PBE predicts that a sheet of Sb3Ga3Se6TeS2 has a directionally averaged hole effective mass (harmonic mean) of 0.355 mₑ.
PBEsol gives ordered TlGaSeTe0.5S0.5 (Fmm2) (remark: doubtful: the gap is so narrow that the bands may be inverted) a directionally averaged hole effective mass (harmonic mean) of 0.378 mₑ.
r2SCAN+D3(BJ) gives B4N3P (R-3m) (remark: doubtful) a directionally averaged hole effective mass (harmonic mean) of 1.030 mₑ.
LDA predicts that a sheet of PbZnO2 (P4mm) (3 layers) (remark: doubtful: the gap is so narrow that the bands may be inverted) has a directionally averaged hole effective mass (harmonic mean) of 0.547 mₑ.
LDA predicts that LiGaS2 (Pmn21) has a directionally averaged hole effective mass (harmonic mean) of 1.008 mₑ.
LDA gives GeSeS (Ima2) (remark: doubtful) a directionally averaged hole effective mass (harmonic mean) of 1.702 mₑ.
r²SCAN predicts that Ge2Bi2Se5 (P-3m1) has a directionally averaged hole effective mass (harmonic mean) of 0.240 mₑ.
r²SCAN gives AgCdAsS3 (Cc) a directionally averaged hole effective mass (harmonic mean) of 1.130 mₑ.
PBE gives Hf2SnSiO8 (I-4m2) (remark: doubtful) a directionally averaged hole effective mass (harmonic mean) of 3.907 mₑ.
PBEsol gives InGaBAlP4 (Pm) a directionally averaged hole effective mass (harmonic mean) of 0.252 mₑ and an alloy formation enthalpy from the Amm2 parent compounds InGa2AlP4 and InB2AlP4 of 20.70 meV per atom.
PBE+D3(BJ) predicts that ordered Cd0.5Hg0.5Cl2 (C2/m) has a directionally averaged hole effective mass (harmonic mean) of 1.280 mₑ.
PBEsol gives ordered AlAs0.25P0.75 (P-43m) a directionally averaged hole effective mass (harmonic mean) of 0.304 mₑ.
PBEsol gives Cs2Tl2Cl3F3 (R3m) a directionally averaged hole effective mass (harmonic mean) of 1.108 mₑ.
LDA predicts that Sn2GeSSe5 (Cm) (remark: doubtful: the gap is so narrow that the bands may be inverted) has a directionally averaged hole effective mass (harmonic mean) of 0.747 mₑ.
AM05 predicts that Cd5ZnSe3Te3 (Cm) has a directionally averaged hole effective mass (harmonic mean) of 0.177 mₑ.
RPBE+D3 predicts that a sheet of BiSbSe2Te (R3m) (1 layer) has a directionally averaged hole effective mass (harmonic mean) of 0.520 mₑ.